Calculated properties

Q: What does HISS + one-dimensional multiphonon theory with HSE06 coupling give for a silicon self-interstitial in diamond cubic Si (Fd-3m) (spin-polarized, total moment 0 μB at charge state +2 and 1 μB at charge state +1) (remark: one charge is never the lowest (negative U); such values missed their lab check badly, and real capture can be far faster)?
A: The direct multiphonon hole capture cross-section at 300 K, charge state +1 is 1.4e-18 cm².

Task: estimate the PBEsol ΔSCF on r²SCAN+rVV10 geometries result for a surface Hf atom (bonded to 6 O, and to O of the adsorbate; 1.4 Å below the adsorbate-free surface's top heavy atom; one of 2 alike) beside reacted CF3COOH (split into C2F3O2 (on Hf) and H (on O)) on clean m-HfO2(-111) (coverage 0.76 × 10¹⁴ cm⁻²) (remark: its lab check passed, but had no case like this; its calibration, in a metal, may not carry over; other products may be lower; less sure for a transition metal in a compound).
Answer: Hf 4f7/2 binding energy (referenced to the vacuum level of the adsorbate-free surface, calibrated to one measured line) 21.26 eV

Q: What does RPBE give for grain boundary diffusion of Al along the Σ5 (310)[001] symmetric tilt grain boundary in fcc Rh (remark: the same calculation in r2SCAN missed its lab check)?
A: The relative energy of substitutional Al, referenced to the most stable Al state there is 0.00 eV, the energy of the Al–vacancy pair on the Rh lattice sites above the Al ground-state configuration there is 1.20 eV and the ΔE of the Al interstitial or interstitialcy vs. the most stable Al configuration there is 0.53 eV.

Q: What does rev-vdW-DF2 on r²SCAN+rVV10 geometries give for one Kr atom in La2Si2O7 glass (at one supercell's bottleneck, with a closest Kr–O contact of 2.71 Å and its centre 1.75 Å from the nearest atom of the empty host) (remark: not checked against measurements; a learned potential made the glass; bonds of the glass change; what the saddle joins is unconfirmed; one of the path's saddles is unconfirmed, so the barrier may be too low; a lower path may be missing)?
A: The permeation energy barrier ΔE_perm (top of the easiest pathway through the glass, with the free gas as zero) is 3.27 eV and the diffusion energy barrier ΔE_diff (top of the easiest pathway through the glass, with the lowest-energy site as zero) is 2.63 eV.

Task: estimate the r²SCAN+rVV10 result for the reaction H* + H* → H2(g) (recombinative desorption) at two bonded surface atoms (Al-H and As-H) on GaAs (110) surface, otherwise clean (slab model with a 1.35 nm² lateral cell) (remark: not checked against measurements).
Answer: energy of reaction to the separated products 0.30 eV, reaction energy, final state = products on the surface before desorption 0.19 eV and energy needed to release the adsorbed product into the gas phase 0.10 eV

Q: What does HISS give for interstitial C near the interface of SiO2 on the polar faces of 4H-SiC (model 3) (0.6 Å into the amorphous SiO2 from interface 2, the C face, (000-1), of 4H-SiC against SiO2, bonded to 1 C + 1 O at charge +2, bonded to 1 C + 1 H + 1 O + 1 Si at charge -2) (remark: one site in one model; a metastable level in HSE06; includes a wider rearrangement of the stack; the same calculation in HSE06 missed its lab check)?
A: The Fermi level above the 4H-SiC VBM at which charge states +2 and +1 have equal formation energy is 1.20 eV and the Fermi level above the 4H-SiC VBM at which charge states +1 and 0 have equal formation energy is 0.45 eV.

Task: estimate the RPBE on r²SCAN geometries result for an extra Sn atom in amorphous TiN (relaxed from the largest voids, mean over sites) (remark: not checked against measurements; a learned potential made the glass; the glass settled further at some sites; an estimate, as the glass settled further at some sites).
Answer: insertion energy relative to bulk Sn 2.16 eV

Task: estimate the optB88-vdW//rev-vdW-DF2 result for the reaction CH3I* → CH3* + I* on Co/Si-terminated CoSi2(110) (remark: not checked against measurements).
Answer: reaction energy with each species adsorbed separately -1.14 eV

Task: estimate the r²SCAN ΔSCF result for a metal with a share of the trapped electrons at an O vacancy holding one H (charge -1; with two electrons trapped on metals) in a-In–Ga–Zn–O with cation ratio In:Ga:Zn = 1:3:6 (remark: not checked against measurements; a learned potential made the glass; without the cell's charged background, about 0.2 eV higher per unit of positive charge; most sites may ionize in a larger cell; some sites include a lasting rearrangement of the glass; most sites are probably less stable than at charge +1).
Answer: ΔEB(Zn 2p) relative to the Zn average in the defect-free film (mean of 21 sites where the atom is Zn) -0.13 eV, minimum Zn 2p core-level shift (CLS) across 21 Zn sites, referenced to the mean Zn binding energy in the defect-free film -0.75 eV and Zn 2p core-level shift (CLS) from the mean Zn 2p BE of the defect-free film, maximum across the 21 sites that are Zn 0.38 eV

Q: What does DD-RSH-CAM give for a fluorine substitutional on tellurium in cubic CdTe (remark: this method missed its lab check)?
A: The highest stable charge state is 1 e and the lower limit of the stable charge states is -1 e.

Q: What does r²SCAN on HSE06 geometries give for a zinc substitutional on lanthanum in A-type La2O3 (charge 0, spin 1/2, about Cs symmetry, nucleus: La with 7 O at 2.34 to 2.79 Å, 2.75 Å from the atom with the most spin, mean of 2 alike) (remark: a lower, rearranged state exists)?
A: The ∫(ρ↑ − ρ↓) dV over the atom's Voronoi cell is -0.006 electrons.

Task: estimate the ωB97X-D3(BJ) result for the transition state of the gas-phase abstraction Rh(C2H4)2(acac) + Cl → Rh(CH3C(O)CHC(CH2)O)(C2H4)2 + HCl (doublet path; acac: acetylacetonate).
Answer: magnitude of ν_imag 1044 cm⁻¹, d(C–Cl) of the additional bond between the reactants 2.83 Å, Mayer bond order of the additional C–Cl bond between the two reactants 0.12, Σq_Hirshfeld (atoms of reactant 1) 0.19 e and sum of atomic spin populations over the first reactant 0.57

Task: estimate the G0W0@ωB97X-D3(BJ)//ωB97X-D3(BJ) result for gaseous AsFCl (name: chlorofluoroarsenic) (remark: not checked against measurements).
Answer: ionization energy of occupied level 1, counted from the highest, degenerate levels grouped 9.1 eV, ionization energy of occupied level 2, counted from the highest, degenerate levels grouped 12.2 eV, ionization energy of occupied level 3, counted from the highest, degenerate levels grouped 12.4 eV, ionization energy of occupied level 4, counted from the highest, degenerate levels grouped 12.7 eV, ionization energy of occupied level 5, counted from the highest, degenerate levels grouped 13.0 eV and ionization energy of occupied level 6, counted from the highest, degenerate levels grouped 15.3 eV

Task: estimate the DFT-r2SCAN result for an aluminum substitutional on silicon adjacent to a fluorine substitutional on carbon in 4H-SiC (ground-state configuration in each charge state) (remark: not checked against measurements).
Answer: lowest eigenvalue of the elastic dipole tensor in charge state 0 (positive for lattice expansion) -1.6 eV, intermediate eigenvalue of the elastic dipole tensor in charge state 0 (positive for lattice expansion) 9.0 eV and highest principal component of the elastic dipole tensor, P_max (charge state 0, positive for expansion of the host) 23.4 eV

Task: estimate the DFT-r2SCAN result for La on Hf's site next to a vacancy of O in HfSiO4 (I41/amd) (charge +1, atom: O with 2 Si at 1.66 to 1.75 Å and 1 Hf at 2.30 Å, 4.2 Å from the defect).
Answer: QTAIM atomic charge of O in the ground state -1.61 e and Δq_Bader(O) relative to the pristine bulk -0.13 e

Task: estimate the r²SCAN with half a core hole result for an O atom (of a hydroxyl; neighbours Ga at 1.93 Å (which has 4 O), Ga at 2.17 Å (5 O); H at 0.971 Å; 0.97 Å from the defect) at interstitial H (charge +1; as a hydroxyl; nearest metals Ga at 2.4 Å, Ga at 2.7 Å, Ga at 2.7 Å, Ga at 3.4 Å and In at 3.5 Å) in amorphous In-Ga-Zn oxide (In:Ga:Zn = 2:3:1) (1 eV broadening, energy scale calibrated to ZnO's measured peak) (remark: such values missed their lab check; a learned potential made the glass).
Answer: O K-edge onset energy (σ = 0.25 Mb) 534.60 eV, O K-edge absorption centroid position in the 528–548 eV window 540.01 eV, position of the 1st of 3 absorption peaks at the O K edge 537.0 eV, hν at the 2nd of 3 O K-edge absorption maxima 539.6 eV and photon energy at the 3rd of 3 O K-edge absorption maxima 545.8 eV